Calculated properties

r2SCAN+rVV10 predicts that a surface Hf atom (bonded to 6 O, and to O of the adsorbate; 1.8 Å below the adsorbate-free surface's top heavy atom) beside the adsorbed product of the step (O)2Hf(NEtMe)2* + H2O → (O)2Hf(NEtMe)(OH)* + HNEtMe (earlier: Hf(NEtMe)4 binds at O-H and loses NEtMe as HNEtMe, then the grafted group loses NEtMe as HNEtMe to another O-H) on hydroxylated monoclinic HfO2(-111), with 2.3 terminal OH and 2.3 bridging OH per nm² (coverage 0.76 per nm²) (remark: the product may have lower forms) has a minimum bond distance r_min(Hf–O) of 2.07 Å, a distance from Hf to its farthest bonded O neighbor of 2.33 Å and a r(Hf_surf–O_ads) of 2.18 Å.